Calculated properties

crystal, symmetry, system, theory, remark, result
HfSiO4, I41/amd, "N on O's site next to P on Si's site, charge 0, Cs symmetry", PBEsol at r²SCAN's lattice, -, N–P bond length at the defect 1.561 angstrom
Si0.5Ge0.5(100)(2×1) with two H per dimer (one on each atom), -, "etch step (*Ge)2(*GeH)SiF + HF(g) + H2O(g) → (*Ge)(*GeH)SiF2 + *GeH + H2O(g) (HF breaking the Si-Ge back bond, with H2O as the proton's relay), reacting Si: initial d(Si-F) = 1.61 Å, d(Si-Ge) = 2.38, 2.39, 2.45 Å, 2.39 Å bond broken, 1.22 nm² supercell", HSE06-D3(BJ)//r²SCAN+rVV10, r2SCAN+rVV10 missed its lab check on barriers; a higher saddle may lie on the way; one random arrangement of the alloy; the saddle covers only a later part of the step, barrier height ΔE‡ above the adsorbed pre-reaction complex 1.14 eV; barrier height relative to the separated reactants 0.33 eV
"Be-Sn codoped zincblende AlN with 25% and 25% of the cations replaced, respectively", -, "stress-free, Al24Be12Sn12N48 SQS supercell, one configuration", r2SCAN, not checked against measurements, energy relative to the wurtzite phase 29.6 meV per formula unit
amorphous indium gallium zinc oxide with an atomic ratio of In:Ga:Zn = 5:1:6, -, "Zn atom (bonded to 5 O; 3.44 Å from the defect) at an O vacancy holding two H (charge 0; as two H on metals; the missing O was bonded to 4 Zn; nearest metals Zn at 1.9 Å, Zn at 1.9 Å, Zn at 1.9 Å, Zn at 2.2 Å and Ga at 3.5 Å)", HSE06 on r²SCAN geometries, such values missed their lab check; a learned potential made the glass, ⁶⁷Zn C_Q -6.9 MHz
wurtzite AlN, -, "H(i)–Ge(Al) complex, charge -1, spin 1/2, about Cs symmetry, nucleus: Al with 4 N at 1.87 to 1.90 Å, 6.23 Å from the atom with the most spin, mean of 2 alike", DD-PBE0 on HSE06 geometries, this charge is never the stable one, quadrupole coupling constant C_Q(²⁷Al) 2.28 MHz; spin density integrated over the atom's Voronoi cell 0.002 electrons
(000-1) face of 4H-SiC with one hydrogen atom bonded to every surface carbon atom, -, "etch step (*Si)3CH + F2(g) → (*Si)2CHF + *SiF (F2 breaking the C-Si back bond), simulation box with 0.98 nm² in-plane area", r²SCAN+rVV10, on the hexagonally stacked one of this polytype's two terraces; charges from the smooth valence density, "total Bader charge of the atoms that came from the gas (after the step, with any gaseous product gone) -1.50 e"
amorphous indium gallium zinc oxide with an atomic ratio of In:Ga:Zn = 2:1:3, -, "Zn atom (bonded to 4 O at 1.95 to 2.04 Å), quenched structure 4, no defects", r2SCAN, such values missed their lab check; a learned potential made the glass, ⁶⁷Zn C_Q -13.1 MHz; asymmetry parameter of the nuclear quadrupole interaction 0.58
InAl3P4, P-43m, "Li(Al) center, atomically ordered alloy", HSE06, -, PL band width W(300 K) for electron capture by the -1 state 0.33 eV
bilayer of GaSe-type Ga2SSe (S-Ga-Ga-Se from the bottom) in AbbA CaaC stacking, -, "sites labeled bottom to top, uppercase for anions and lowercase for cations", HSE06-D3(BJ) on r²SCAN+rVV10 geometries, "not checked against measurements; sensitive to the layer spacing, which this method didn't relax", ΔE vs. AbbA BccB stacking 3.05 meV per unit cell
an O vacancy with 2 N in place of 2 O beside it near the interface of orthorhombic Hf0.5Zr0.5O2(100) on amorphous SiO2, -, 0.7 Å into the orthorhombic Hf0.5Zr0.5O2 from interface 1, HSE06, one site in one model; a metastable level; involves a charge at which two N have bonded as N2 or its anion; the defect moves or rebonds away from this site; includes a wider rearrangement of the stack; this method missed its lab check, (+5/+4) charge transition level above the VBM of orthorhombic Hf0.5Zr0.5O2 1.35 eV; (+3/+2) charge transition level above the VBM of orthorhombic Hf0.5Zr0.5O2 3.50 eV; (+2/+1) charge transition level above the VBM of orthorhombic Hf0.5Zr0.5O2 4.16 eV
SiHCl3 coadsorbed with a pre-existing acetylacetonate adlayer (1.9 acac per nm²) on a Ni/Si-terminated NiSi(111) slab, -, "1.54 nm² cell, acac: acetylacetonate", rev-vdW-DF2, this method missed its lab check on clean surfaces; the clean surface's cell may differ in width, change in adsorption energy relative to the clean surface (positive = weaker binding) -0.08 eV
isolated Fe adatom at a close-packed step edge of Mo(110), -, -, r²SCAN+rVV10, this method missed its lab check on barriers; the slab's magnetism may be an artefact, "energy barrier for adatom hops across the upper terrace 0.417 eV; step-edge diffusion barrier (hopping along the step's foot) 0.513 eV; activation energy for hopping down over the step edge, starting at the upper edge 0.994 eV; Ehrlich-Schwoebel (ES) barrier, hopping mechanism, as descent saddle minus terrace saddle 0.840 eV; step-down diffusion barrier via atomic exchange, relative to the upper-edge site 0.950 eV; additional step-edge barrier for exchange descent, taken as descent saddle energy minus terrace saddle energy 0.796 eV"
a shorted capacitor of tetragonal (P4mm) BaTiO3 (001) between Pt(001) electrodes, -, "17 cation planes thick, ending in BaO, at -3% biaxial strain, fcc Pt strained to fit the film, abrupt single-domain model", LDA on r²SCAN+rVV10 geometries, not checked against measurements, out-of-plane electric field in the film (negative when opposite to the polarization) 0.7 MV/cm
TiSi2, Fddd, "random distribution of Re on the Ti sublattice, concentration 9% on the titanium sublattice, 2.9 per 100 sites overall, frozen ions, orientationally averaged", r²SCAN + Kubo-Greenwood on PBEsol geometries, -, ρ_0 42.5 μΩ cm; residual electrical resistivity normalized by defect concentration 15 μΩ cm per % of sites
monoclinic ZrO2, P21/c, "N on O's site next to Sr on Zr's site, charge +3, on the O site with 3 Zr at 2.05 to 2.16 Å, atom: Sr with 9 O at 2.20 to 3.12 Å and 1 N at 2.72 Å, part of the defect", r2SCAN, -, QTAIM atomic charge of Sr in the ground state 1.60 e
a 5-atom Nb cluster on bare rutile TiO2(110), -, "lowest form found, unreacted with the surface", PBEsol, the same calculation in r2SCAN+rVV10 missed its lab check; rests on an intact structure that is metastable against reacting with the surface; the program warned about an electronic state; depends on the slab's thickness, mean adsorption energy per atom relative to free atoms (positive = exothermic) 6.43 eV
"thermal ALD of Ni on Ni(111) from Ni(tmeda)Cl2, then NH3", -, "doses: 10 Pa for 2 s then 100 Pa for 10 s, with 5 s purges, tmeda: tetramethylethylenediamine", a mean-field microkinetic model on rev-vdW-DF2 (worse than guessing on published processes), "this model missed its lab check; depends on steps whose barriers are unknown; the model has no sink for the precursor's carbon, so any that stays limits growth; no sign that the precursor is stable; saturation is unsure, as dense layers rebuild the surface; rests on which adsorbates are assumed to crowd each other", "upper bound of the ALD temperature window, 50–400 °C scan 400 °C"
bare Pt(111), -, "N atom (bonded to 2 C and Si, and to Pt of the surface; one of 2 alike) of intact adsorbed SiMe2(NMe2)2, coverage 0.94 per nm²", PBEsol ΔSCF on r²SCAN+rVV10 geometries, "its lab check passed, but had no case like this", "N 1s BE (vs. E_F, one-point calibration to experiment) 399.46 eV"
amorphous indium gallium zinc oxide with an atomic ratio of In:Ga:Zn = 4:1:1, -, "In atom (bonded to 5 O at 2.03 to 2.36 Å), quenched structure 6, no defects", HSE06 on r²SCAN geometries, "such values missed their lab check, which had only other elements; a learned potential made the glass", ¹¹⁵In NMR quadrupolar coupling parameter C_Q 295 MHz
α-cristobalite SiO2(101) with 4.9 single silanols per nm², -, "gain peak (mostly the O-H stretch of weakly hydrogen-bonded OH bonded to Hf and Si) in the infrared difference spectrum (after less before, reacting groups only, field normal to the surface, 20 cm-1 line width) of the step Ga-O-H* + HfCl4 → Ga-O-HfCl3* + HCl (earlier: GaMe3 binds at O-H and loses Me as CH4, then H2O replaces the grafted group's Me with OH, releasing CH4 (twice)), 1.6 nm² cell", r²SCAN+rVV10, not checked against measurements; the product may have lower forms, "IR intensity gain per cell, expressed as a single line of equal peak height 12 km/mol"
corundum (Al2O3), -, "Ge(Al)–C(Al) complex, charge +1, spin 1/2, about C3 symmetry, nucleus: Al with 6 O at 1.88 to 1.96 Å, 2.75 Å from the atom with the most spin", r²SCAN on HSE06 geometries, -, quadrupole coupling constant C_Q(²⁷Al) 1.75 MHz; spin density integrated over the atom's Voronoi cell 0.009 electrons
gas-phase dissociative electron attachment e⁻ + Hf(OMe)4(py) → Hf(OMe)4⁻ + pyridine, -, py: pyridine, ωB97M-V//ωB97X-D3(BJ), not checked against measurements, thermodynamic energy threshold E_thr at 0 K 1.45 eV
reaction SiH2Cl2* → SiH2Cl* + Cl* on Si-terminated CoSi2(111) precovered with 2.7 Me-amd per nm², -, "1.49 nm² cell, Me-amd: N,N'-dimethylacetamidinate", r²SCAN+rVV10//rev-vdW-DF2, "the same calculation in rev-vdW-DF2 missed its lab check on clean surfaces' barriers; the layer has a lower arrangement that the search missed; the barrier may be too low, as DFT didn't follow the whole path; any barrier to entering the layer is left out", E_TS relative to the gas-phase reactant -0.40 eV
gaseous NFCl, -, name: chlorofluoronitrogen, binary-encounter-Bethe (BEB) theory on G0W0 levels//ωB97X-D3(BJ), not checked against measurements, ionization rate constant K_iz for Maxwellian electrons at T_e = 2 eV 5.4e-17 m³/s; ionization rate constant K_iz for Maxwellian electrons at T_e = 3 eV 6e-16 m³/s; ionization rate constant K_iz for Maxwellian electrons at T_e = 5 eV 5.1e-15 m³/s; ionization rate constant K_iz for Maxwellian electrons at T_e = 10 eV 3.2e-14 m³/s
TiAl3, I4/mmm, "interstitial Ar, most stable site, Ar takes a site of Al and pushes that atom out, Ar next to 4 Ti and 8 Al, host Al displaced off the lattice sites", r2SCAN, "rough, from a coarse k-mesh", V_rel 30.9 Å3
"Si(100)-(2×1), with one Br on each dimer atom", -, "etch step (*Si)2(*SiBr)SiBr + MeOH(g) → (*Si)2(*SiBr)Si(OCH3) + HBr(g) (MeOH replacing Br), 1.18 nm² cell", r²SCAN+rVV10, "its k-points omit Γ, so the gap may be too wide", "calculated electronic band gap of the thin slab prior to the step, with surface states included 1.48 eV; calculated thin-slab band gap including surface states after the reaction step and removal of any gaseous product 1.48 eV"
pristine Ir(111) slab, -, "band of the bend of CH bonded to two C and Pt (mixed with the C-C stretch of CH bonded to two C and Pt; the highest in wavenumber of 4 such; one mode per cell) at the reacting site after the step Pt(MeCp)Me3 → Pt(MeCp)Me2* + Me*, computational cell 1.0 nm² in area", r²SCAN+rVV10, "such values missed their lab check in r2SCAN+rVV10; other bonds also changed, which the equation doesn't show; the product may have lower forms", harmonic vibrational wavenumber ν̃ 1368 1/cm
monoclinic HfO2, P2_1/c, "Li(i)–N(O) complex, charge 0, on the O site with 4 Hf at 2.14 to 2.25 Å, atom: Hf with 6 O at 2.10 to 2.28 Å, 1 N at 2.14 Å and 1 Li at 2.40 Å, 2.1 Å from the defect", HSE06 ΔSCF on r²SCAN geometries, "such values missed their lab check, which had only other elements; the frozen core may make Hf's shifts 10 to 20% too large", Hf 4f core-level binding energy shift from the defect-free crystal -0.45 eV
amorphous In-Ga-Zn oxide (In:Ga:Zn = 3:2:1), -, "Ga atom (bonded to 4 O; 3.47 Å from the defect) at an O vacancy (charge 0; the missing O was bonded to 3 In; nearest metals In at 1.7 Å, In at 2.0 Å, In at 2.3 Å, Ga at 3.0 Å and Ga at 3.5 Å)", LAK on r²SCAN geometries, such values missed their lab check; a learned potential made the glass, C_Q(⁷¹Ga) 21.2 MHz
adsorbed rhodium cluster of 2 atoms on clean monoclinic WO3(001), -, unreacted on the surface, r²SCAN+rVV10, this method missed its lab check; an atom lies within the surface, E(heaped or upright) − E(flat-lying) 0.49 eV
"fluorinated monoclinic ZrO2(-111), with 18.0 F per nm²", -, "reaction Zr* + 4 F* + HCOOH(g) → Zr vacancy + ZrF3(HCOO)(g) + HF(g) at a top Zr atom (originally bonded to 6 F; already out on the surface, 6.4 Å from its lattice site), in a rebuilt form of the surface, 1.33 nm² cell", r²SCAN+rVV10, "this method missed its lab check on which materials etch; the surface has many rebuilt forms, and lower ones may exist; the surface is metastable, as it has a lower form", overall reaction energy per removed atom 2.74 eV
O2 adsorbed on bare Nb(110), -, "coverage 0.81 per nm², reacted: split into 2 × O (on Nb), 1 O-O bond opened", vdW-DF2, -, shortest bond from adsorbate O to surface Nb 2.06 angstrom